Simulation summary

When an In atom (with a share of the trapped electrons; neighbours O at 2.09, 2.13 and 2.36 Å; nearest metal In at 2.74 Å; 2.5 Å from the defect) at an O vacancy holding one H (charge -1; as H on metal; the missing O was bonded to 2 In and 2 Zn; nearest metals Zn at 1.9 Å, In at 2.0 Å, In at 2.5 Å, Zn at 2.8 Å and In at 3.5 Å) in a-InGaZnO4 obtained at a quenching rate of 270 K ps⁻¹ is calculated with HSE06 on r2SCAN geometries (remark: such values missed their lab check, which had only other elements; a learned potential made the glass; metals trap two of the electrons, and in HSE06 such forms are almost never as stable as charge +1; includes a lasting rearrangement of the glass), the ¹¹⁵In C_Q is -428 MHz and the quadrupole asymmetry parameter η is 0.82.